Calculated properties

At the LAK on r2SCAN geometries level, an O atom (bonded to 2 In and 1 Zn; 3.06 Å from the defect) at interstitial H (charge -1; as H on metal; nearest metals Zn at 1.8 Å, In at 2.0 Å, In at 2.4 Å, Ga at 2.7 Å and Ga at 2.7 Å) in a-InGaZnO$_4$ cooled at a rate of 3 × 10¹² K/s (remark: such values missed their lab check; a learned potential made the glass; usually not the lowest form at this charge) shows a ¹⁷O quadrupolar coupling constant C_Q of 5.19 MHz.
According to RPBE on rescaled r2SCAN geometries, a free-standing 0.49 nm thick (100) film of Ni2Si (Pnma) (12 atomic layers, both faces Ni-terminated and cut 0.63 Å above the next Ni layer, 300 K, current along [001]) (remark: not checked against measurements) has a ballistic conductance divided by width (G$_b$/W) of 5.06 G₀/nm, a Sharvin conductance per unit area of 0.780 ×10¹⁵ S/m², a ratio of ballistic conductance per cross-sectional area to that of the bulk of 1.32 and a σ/σ$_{bulk}$ (same constant τ) of 1.05.